First-principles data

YHfGe (I4/mmm, #139) by r2SCAN meta-GGA => Re ε_r at 633 nm wavelength 4.1, ε″(633 nm) 15
Nb4N5 (I4/m) by r2SCAN meta-GGA => Re ε_r at 633 nm wavelength -6.8, ε″(633 nm) 25
TaNbV2Ni2 (Amm2, #38) by r2SCAN meta-GGA => Re ε_r at 633 nm wavelength -2.6, ε″(633 nm) 29
PdAgAu (C2/m, #12) by r2SCAN meta-GGA => Re ε_r at 633 nm wavelength -7.4, ε″(633 nm) 18
SrAu3Ge (I4mm, #107) by r2SCAN meta-GGA => Re ε_r at 633 nm wavelength -12, ε″(633 nm) 26
Sr2LaAu3 (Cmmm, #65) by r2SCAN meta-GGA => Re ε_r at 633 nm wavelength -7.9, ε″(633 nm) 8.1
Mg4Ag15In (P4/mmm, #123) by r2SCAN meta-GGA => Re ε_r at 633 nm wavelength -15, ε″(633 nm) 2.9
Fe5Rh4Pd (P4/mmm) by r2SCAN meta-GGA => Re ε_r at 633 nm wavelength 6.2, ε″(633 nm) 28
Ni3Zn (I4/mmm) by r2SCAN meta-GGA => Re ε_r at 633 nm wavelength -14, ε″(633 nm) 22
LaTi2Ni2 (I4/mmm) by r2SCAN meta-GGA => Re ε_r at 633 nm wavelength -2.0, ε″(633 nm) 21
Y2RhSb (P2_1/m, #11) by r2SCAN meta-GGA => Re ε_r at 633 nm wavelength 3.5, ε″(633 nm) 18
Ce2SnO2 (I4/mmm) by r2SCAN meta-GGA => Re ε_r at 633 nm wavelength 0.05, ε″(633 nm) 9.0
ScTiSnC (P-3m1) by r2SCAN meta-GGA => Re ε_r at 633 nm wavelength 1.5, ε″(633 nm) 18
Cu2SbTe (P-6m2, #187) by r2SCAN meta-GGA => Re ε_r at 633 nm wavelength -17, ε″(633 nm) 14
Fe5Cu (Cmmm, #65) by r2SCAN meta-GGA => Re ε_r at 633 nm wavelength -3.7, ε″(633 nm) 17
Pt2GaSe3 (P-3m1) by r2SCAN+rVV10 => Re ε_r at 633 nm wavelength 4.2, ε″(633 nm) 21
LuPt2Si (Pnma) by r2SCAN meta-GGA => Re ε_r at 633 nm wavelength 7.6, ε″(633 nm) 20
SrSn3 (P4mm, #99) by r2SCAN meta-GGA => Re ε_r at 633 nm wavelength -5.9, ε″(633 nm) 21
BaCaPd2P2 (P-3m1, #164) by r2SCAN meta-GGA => Re ε_r at 633 nm wavelength -0.28, ε″(633 nm) 6.5
ScAgAl (P-6m2, #187) by r2SCAN meta-GGA => Re ε_r at 633 nm wavelength -6.2, ε″(633 nm) 13
WRh4Zn3 (P4/mmm, #123) by r2SCAN meta-GGA => Re ε_r at 633 nm wavelength 16, ε″(633 nm) 27
Ti3Co2Ir (P4/mmm, #123) by r2SCAN meta-GGA => Re ε_r at 633 nm wavelength 14, ε″(633 nm) 20
Ca4InSi (C2/c, #15) by r2SCAN meta-GGA => Re ε_r at 633 nm wavelength -6.6, ε″(633 nm) 13
LaZrPd2 (P4/mmm) by r2SCAN meta-GGA => Re ε_r at 633 nm wavelength -0.91, ε″(633 nm) 14
Mg3Rh4Al (P4/mmm, #123) by r2SCAN meta-GGA => Re ε_r at 633 nm wavelength -5.9, ε″(633 nm) 13
RhAg8 (I4/mmm) by r2SCAN meta-GGA => Re ε_r at 633 nm wavelength -18, ε″(633 nm) 17
Fe4Co2SnSi (P-4m2) by r2SCAN meta-GGA => Re ε_r at 633 nm wavelength -3.5, ε″(633 nm) 22
BaNb7O9 (P4/mmm, #123) by r2SCAN meta-GGA => Re ε_r at 633 nm wavelength 3.0, ε″(633 nm) 15
MgPd2Pt4 (C2/m, #12) by r2SCAN meta-GGA => Re ε_r at 633 nm wavelength -17, ε″(633 nm) 24
Ag5Au4In (C2/m) by r2SCAN meta-GGA => Re ε_r at 633 nm wavelength -16, ε″(633 nm) 5.6
Zr3Rh3Zn2 (P6_3/mcm, #193) by r2SCAN meta-GGA => Re ε_r at 633 nm wavelength -3.1, ε″(633 nm) 21
Ba2YbReO6 (Fm-3m) by r2SCAN meta-GGA => Re ε_r at 633 nm wavelength 2.3, ε″(633 nm) 0.80